Calculated properties

r²SCAN ΔSCF on r²SCAN+rVV10 geometries predicts that a surface Si atom (bonded to 3 Si, and to S of the adsorbate; 0.3 Å below the adsorbate-free surface's top heavy atom) beside reacted SF4 (split into FS (on Si) and 3 × F (on Si)) on bare Si(100) in the p(2×2) buckled-dimer reconstruction (surface coverage 0.85 nm⁻²) (remark: its lab check passed, but had no case like this; other products may be lower) has a core-level Si 2p3/2 binding energy (from the vacuum level of the adsorbate-free surface, calibrated to one measured line) of 104.56 eV, a core-level Si 2p3/2 binding-energy shift (relative to the substrate's own line) of 0.32 eV, an initial-state part of the Si 2p3/2 shift (relative to the substrate's own line) of 0.11 eV and a final-state (screening) part of the Si 2p3/2 shift (relative to the substrate's own line) of 0.21 eV.